{"formula": "ScIrRhSi2", "sg": "I-4m2", "xc": "GGA-PBEsol", "V/N [Å^3/atom]": 15.3}
{"formula": "stannite SnZnCu₂Se₄", "case": "-1% biaxial strain parallel to (110)", "xc": "r²SCAN+D3(BJ)", "strain energy Es [meV per atom]": 1.675, "average in-plane stress (σxx + σyy)/2 (tensile > 0) [GPa]": -1.194}